Computed values

compound & symmetry & functional & remark & bulk modulus B0 [GPa] & measured \\
\hline
monoclinic ScRhPt2 & C2/m & MACE-MPA-0 (machine-learned potential) & - & 185 & - \\
rhombohedral ordered RbAu3Sn0.5Si0.5 & R3m & SevenNet-0 (machine-learned potential) & doubtful: the cell is unstable against strain in DFT & 43 & - \\
orthorhombic HfSnGe2O8 & Cmmm & PBEsol & - & 218 & - \\
tetragonal Pd3Cu2 & I4/mmm & PBEsol & - & 190 & - \\
orthorhombic Ti5TaCo6 & Cmmm & PBEsol & - & 185 & - \\
rhombohedral SrZn2In & R3m & PBEsol & - & 45 & - \\
monoclinic In3Ga3STe5 & Cm & PET-OMat-S+D3(BJ) (machine-learned potential) & - & 23 & - \\
Fe6Pt3PdNi2 & P4/mmm & PET-OMat-S (machine-learned potential) & - & 76 & - \\
tetragonal La4CoBi2 & I4/mmm & PBEsol & - & 55 & - \\
tetragonal ordered CoPtNi2Si0.5Ge1.5 & I4mm & PET-OMat-S (machine-learned potential) & - & 180 & - \\
Co6PdNi & P3m1 & EAM (force field) & - & 179 & - \\
Ba6Sr8Ni & R-3 & PBEsol & - & 12 & - \\
monoclinic Cd2Ge2PBi3 & C2 & PET-OMat-S (machine-learned potential) & - & 38 & - \\
orthorhombic HfZrMoSi2 & Cmmm & PET-MAD-S 1.6 (machine-learned potential) & - & 160 & - \\
Ga2Al2NP3 & P3m1 & SevenNet-l3i5+D3(BJ) (machine-learned potential) & - & 91 & - \\
tetragonal Co3Ga2Al & P4/mmm & PBEsol & - & 199 & - \\
orthorhombic Ga2BN2P & Imm2 & r²SCAN & - & 180 & - \\
γ′-Ni3Al & Pm-3m & PET-OMat-S (machine-learned potential) & - & 186 & bulk modulus 174 GPa \\
trigonal RbLiGeF6 & P312 & LDA & - & 38 & - \\
hexagonal SnZnSe2 & P6_3mc & rVV10 & - & 28 & - \\
triclinic ordered CuInTe0.5Se0.5S & P1 & PET-OMat-S+D3(BJ) (machine-learned potential) & - & 60 & - \\
monoclinic Ni7In3 & C2/m & PBEsol & - & 168 & - \\
rhombohedral Mn2Fe3Ge3 & R-3m & PBEsol & doubtful & 227 & - \\
CuI2Cl & P21/m & LDA & - & 31 & - \\
Nb7Mo & I4/mmm & PBEsol & - & 192 & - \\
rhombohedral Sr8SnPbO12 & R-3 & MACE-MPA-0 (machine-learned potential) & - & 83 & - \\
tetragonal ordered V6Mo0.5W0.5Mn & I4/mmm & PET-OMat-S (machine-learned potential) & - & 198 & - \\
tetragonal WS3 & P4/nmm & PET-OMAD-S (machine-learned potential) & - & 24 & - \\
triclinic Ta8AgAu3 & P1 & PET-OMat-S (machine-learned potential) & - & 166 & - \\
CaFe2C2 & Fddd & PET-OMat-S (machine-learned potential) & - & 183 & - \\
Pt6Zn2PbSb3 & Pm & r²SCAN & - & 124 & - \\
tetragonal MgNb2Ir2 & P4/mbm & PET-OMat-S (machine-learned potential) & - & 184 & - \\